- monoclinic K6Si2O7 (space group P21/c), neutral hydrogen at an interstitial site (H_{i}), supercell of 30 atoms: r2SCAN+D3(BJ) net spin magnetization integrated over the cell 1 μB, largest local spin magnetic moment μ_spin 0.075 μB
- trigonal Mg3H4O5 (space group P-3m1), lithium substituting for magnesium (LiMg) (site 1 of 2), 1 of 12 replaced: r2SCAN+D3(BJ) net spin magnetization integrated over the cell 1.001 μB, largest local spin magnetic moment μ_spin 0.252 μB
- beta-Si3N4 (space group P63/m), Al substituting for Si, 1 in 12: TPSS (remark: doubtful: the moment doesn't fit the electron count, so bands are partly filled on this k-mesh) net spin magnetization integrated over the cell 0.778 μB, largest local spin magnetic moment μ_spin 0.137 μB
- K2TaNbO6 (space group P4/mmm), neutral K vacancy, 40-atom cell: HSE06 (remark: doubtful) net spin magnetization integrated over the cell 1 μB
- trigonal Al2AsSb (space group P3m1), neutral vacant arsenic site (VAs), supercell of 36 atoms: PBEsol (remark: doubtful) net spin magnetization integrated over the cell 0.411 μB, largest local spin magnetic moment μ_spin 0.013 μB
- demicheleite-(I) (BiSI) (space group Pnma), neutral Bi vacancy, 24-atom cell: LAK net spin magnetization integrated over the cell 1 μB, largest local spin magnetic moment μ_spin 0.259 μB
- monoclinic GeSi2N4 (space group P21/m), antimony substituting for germanium (SbGe), 1 of 4 replaced: LDA (remark: doubtful: the moment doesn't fit the electron count, so bands are partly filled on this k-mesh) net spin magnetization integrated over the cell 0.875 μB, largest local spin magnetic moment μ_spin 0.165 μB
- trigonal Al8Se7S (space group P3m1), arsenic substituting for selenium (AsSe) (site 4 of 7), 1 of 28 replaced: PBE+D3(BJ) net spin magnetization integrated over the cell 1 μB, largest local spin magnetic moment μ_spin 0.160 μB